Calculated properties

Compound; Symmetry; Theory; Result
YBS3; Pna21; PBEsol, quasi-harmonic to first order; "mean linear thermal expansion at 300 K by PBEsol 10.1 10⁻⁶/K; mean linear thermal expansion from 300 to 1000 K by PBEsol 10.9 10⁻⁶/K; mean Grüneisen parameter at 300 K by PBEsol 0.99; thermal pressure coefficient at 300 K by PBEsol 1.82 MPa/K"
ScAuSi; P-6m2; r2SCAN+rVV10; calculated band gap 0.00 eV
K2NaMoF6; I4/m; DFT-PBE; "largest atomic moment 1.69 μB; magnetisation 0.22 T; lead of parallel spins over the best other order 0.0 meV per magnetic atom"
NbNiPt; P42nm; DFT (r2SCAN); net magnetic moment 0.00 μB per atom